Task: estimate the r2SCAN+DMFT at 600 K with a fixed double counting result for Heusler MnCo₂Si (space group Fm3̄m) (double counting: fixed, kelvin: 600).
Answer: spectral weight on magnetic ions normalised to the total at the poorer edge of the DMFT energy gap, assigned 0 if there is no gap or a broad band sets it 0.00 %

Q: What does r2SCAN+DMFT at 600 K with a fixed double counting give for AlV2Se4 (space group P21/m) (double counting: fixed, kelvin: 600)?
A: The spectral weight on magnetic ions normalised to the total at the poorer edge of the DMFT energy gap, assigned 0 if there is no gap or a broad band sets it is 0.00 %.

Task: estimate the r2SCAN+DMFT at 600 K result for HfCuF₇ (space group P2₁) (double counting: following, kelvin: 600).
Answer: spectral weight on magnetic ions normalised to the total at the poorer edge of the DMFT energy gap, assigned 0 if there is no gap or a broad band sets it 39 %

Q: What does r2SCAN+DMFT at 600 K with a fixed double counting give for Al₂Fe₄TaTi (space group P4/mmm) (double counting: fixed, kelvin: 600)?
A: The spectral weight on magnetic ions normalised to the total at the poorer edge of the DMFT energy gap, assigned 0 if there is no gap or a broad band sets it is 0.00 %.

Task: estimate the r2SCAN+DMFT at 600 K result for Ir₈Na₉O₂₄ (space group P1̄) (double counting: following, kelvin: 600).
Answer: spectral weight on magnetic ions normalised to the total at the poorer edge of the DMFT energy gap, assigned 0 if there is no gap or a broad band sets it 0.00 %

Task: estimate the r2SCAN+DMFT at 600 K with a fixed double counting result for Ni₂Co (space group R3̄m) (double counting: fixed, kelvin: 600).
Answer: spectral weight on magnetic ions normalised to the total at the poorer edge of the DMFT energy gap, assigned 0 if there is no gap or a broad band sets it 0.00 %